DFT results

DD-r2SCAN predicts that Pt in an interstitial position (Pt_i) in corundum (Al2O3) (ground-state configuration in each charge state) (remark: the supercell may bias an open shell's anisotropy; not checked against measurements) has a lowest principal value of the elastic dipole (positive if it expands the crystal) (charge +1, Fermi level at the valence band top) of 25.4 eV, a middle principal value of the elastic dipole (positive if it expands the crystal) (charge +1, Fermi level at the valence band top) of 32.7 eV and a highest principal value of the elastic dipole (positive if it expands the crystal) (charge +1, Fermi level at the valence band top) of 48.6 eV.
harmonic transition-state theory on optB88-vdW//rev-vdW-DF2 gives the reaction SiHF2* → SiHF* + F* on Rh(111) (remark: the same calculation in rev-vdW-DF2 missed its lab check on barriers) a log10 of the forward rate constant in s⁻¹ (200 °C) of -0.8, a log10 of the forward rate constant in s⁻¹ (300 °C) of 1.5, a log10 of the forward rate constant in s⁻¹ (400 °C) of 3.2 and a log10 of the backward rate constant in s⁻¹ (300 °C, per site at unit coverages) of 10.1.
r2SCAN+rVV10//rev-vdW-DF2 predicts that CHCCHCHCCH* on W(110) (remark: the same calculation in rev-vdW-DF2 missed its lab check) has an adsorption energy (negative if bound) of -9.46 eV and a formation energy (against CH4(g) and H2(g)) of 3.14 eV.
r2SCAN with HSE06 band edges predicts that Bi on the Ga site (Bi_Ga) in wurtzite GaN has a zero phonon line (hole capture at charge 0) of 1.96 eV, a relaxation energy (hole capture at charge 0) of 0.52 eV, a mean phonon energy (hole capture at charge 0) of 65 meV, a lower bound on the Huang Rhys factor (hole capture at charge 0) of 7.9, a classical barrier to nonradiative capture (hole capture at charge 0) of 1.02 eV and an emission width at 300 K (hole capture at charge 0) of 0.47 eV.
r2SCAN+rVV10 gives perovskite CaTiO3:Nb,N (1 Nb_Ti + 1 N_O per 8 f.u.) (lowest-energy config. found, stress σ = 0, s.g. P1) (remark: not checked against measurements) a share of O in the conduction band edge of 0.05.
HSE06 on r2SCAN+rVV10 geometries gives parallel-stacked bilayer H-MoTe2 (AbA BcB) (layers pressed together at 4 GPa, registry given from bottom to top, anions as capital letters) (remark: not checked against measurements) a computed band gap of 1.00 eV.
r2SCAN+rVV10//rev-vdW-DF2 gives the decomposition of adsorbed SiH3Cl to adsorbed SiH2Cl and adsorbed H on silicon-terminated CoSi2(111) with 16.1 preadsorbed silicon atoms per square nanometer (A = 1.12 nm²) (remark: not checked against measurements) a reaction energy (each species adsorbed separately) of -1.08 eV.
r2SCAN+rVV10 gives hydroxylated anatase TiO2(001) (4.7 nm⁻² terminal OH) with 4.7 nm⁻² adsorbed HCl (cell area 1.28 nm²) a mean Bader charge before the modification (surface Ti bonded to 1 Cl of the added atoms) of 2.31 e, a mean Bader charge after the modification (surface Ti bonded to 1 Cl of the added atoms) of 2.34 e, a mean length of the intact back bonds to O before the modification (surface Ti bonded to 1 Cl of the added atoms) of 1.911 Å and a mean length of the intact back bonds to O after the modification (surface Ti bonded to 1 Cl of the added atoms) of 1.948 Å.
a collision-limit estimate on r2SCAN-D4//PBE0-D3(BJ) predicts that the gas-phase reaction MoCl4 → MoCl3 + Cl (remark: not checked against measurements) has a log10 of an upper bound on the high-pressure rate constant in s⁻¹ (200 °C) of -22.2, a log10 of an upper bound on the high-pressure rate constant in s⁻¹ (300 °C) of -15.3 and a log10 of an upper bound on the high-pressure rate constant in s⁻¹ (400 °C) of -10.5.
PBE0-D3(BJ) gives the gas-phase reaction RuCl → Ru + Cl (remark: spin-orbit coupling is treated only roughly) a Ru-Cl distance to the leaving ligand in the reactant of 2.254 Å, a total Wiberg-Mayer bond order to the leaving ligand of 0.85, a relaxed force constant of the bond that breaks of 197 N/m, a Bader charge on the leaving ligand in the reactant of -0.56 e and an electronic dissociation energy to unrelaxed fragments of 348 kJ/mol.
PBE0-D3(BJ) gives the gas-phase reaction BHBr2 → BHBr + Br (remark: not checked against measurements) a bond dissociation enthalpy at 298 K of 425.1 kJ/mol and a reaction entropy at 298 K and 1 bar of 135 J/(mol K).
RPBE on r2SCAN+rVV10 geometries predicts that single Li atom on suspended h-BN monolayer with a tetravacancy centred on one N whose 6 edge atoms are substituted by O (remark: the same calculation in r2SCAN+rVV10 missed its lab check) has a binding energy (at its deepest site, against the free atom, positive if bound) of 0.70 eV and an energy relative to an adatom on the pristine sheet (at its deepest site) of -0.76 eV.
ωB97M-V//ωB97X-D3(BJ) predicts that gaseous Nb(SH)2⁻ (anion of: bis(sulfanyl)niobium) (remark: a ground state's spin is unsure) has a ground-state spin multiplicity of 5.
RPBE ΔSCF on r2SCAN+rVV10 geometries gives a Co atom (in C10H9Co2O4; bonded to 4 C and Co, and to 2 Al and Ru of the surface) of reacted dicobalt hexacarbonyl tert-butylacetylene (split into C10H9Co2O4 (on Al and Ru), 2 × CO (on Ru) and H (on Ru)) on pristine RuAl (110) facet (at a coverage of 1.00/nm²) (remark: not checked against measurements; other products may be lower; less sure for a transition metal in a compound) a core-level Co 2p3/2 binding-energy shift (relative to Co bonded to 5 C and Co in gaseous CCTBA, after adding the adsorbate-free surface's work function) of -2.71 eV.
harmonic transition-state theory on RPBE//rev-vdW-DF2 predicts that the reaction C6H6* → CHCHCHCHCHCH* on Al-terminated γ-TiAl(110) has a log10 of the backward rate constant in s⁻¹ (300 °C) of 4.5 and a log10 of the reaction probability per collision from the gas (300 °C) of -24.2.
r2SCAN+rVV10 gives the reaction Mo(NtBu)2(NMe2)2 → Mo(NtBu)(NMe2)2* + NtBu* (Mo(NtBu)2(NMe2)2 = bis(tert-butylimido)bis(dimethylamido)molybdenum) on bare Cu(111) (1.48 nm² cell) a Mo-N distance at the transition state (a bond that the reaction breaks) of 2.79 Å and a lower bound on the transition state's imaginary frequency of 128 cm-1.